| crystal | case | functional | remark | result |
|---|---|---|---|---|
| 5-atom Ta cluster on the bare TiN(100) surface | lowest-energy geometry found, no chemical reaction with the support | DFT (PBEsol) | the same calculation in r2SCAN+rVV10 missed its lab check | E_b/n relative to isolated adatoms (positive = attractive) 2.29 eV; energy to remove one atom from the cluster as an isolated adatom 2.04 eV; formation energy per atom with respect to bulk metal 1.91 eV; per-atom atomization energy of the supported cluster, to free atoms and the bare surface 7.02 eV; fragmentation energy into adsorbed clusters of 3 and 2 atoms 3.47 eV |
| 6-atom Co cluster on the bare GaN(10-10) surface | lowest-energy geometry found, no chemical reaction with the support | r2SCAN+rVV10 | this method missed its lab check; the flat form isn't level | E_b/n relative to isolated adatoms (positive = attractive) 0.76 eV; energy to remove one atom from the cluster as an isolated adatom 0.89 eV; per-atom atomization energy of the supported cluster, to free atoms and the bare surface 3.56 eV; fragmentation energy into adsorbed clusters of 4 and 2 atoms 1.18 eV; fragmentation energy into adsorbed clusters of 3 and 3 atoms 1.21 eV |
| Ru_6/β-Mo2N(001) (bare surface) | lowest-energy geometry found, no chemical reaction with the support | DFT (PBEsol) | the same calculation in r2SCAN+rVV10 missed its lab check; a larger cell may hold a lower, longer shape; rests on an intact structure that is metastable against reacting with the surface | E_b/n relative to isolated adatoms (positive = attractive) 0.43 eV; energy to remove one atom from the cluster as an isolated adatom 0.49 eV; fragmentation energy into adsorbed clusters of 4 and 2 atoms 1.21 eV; fragmentation energy into adsorbed clusters of 3 and 3 atoms 1.14 eV |
| 6-atom Ru cluster on the bare IrO2(110) surface | lowest-energy geometry found, no chemical reaction with the support | r2SCAN+rVV10 | this method missed its lab check; may include a change of the surface itself; the thin slab distorts | E_b/n relative to isolated adatoms (positive = attractive) 1.11 eV; energy to remove one atom from the cluster as an isolated adatom 1.17 eV |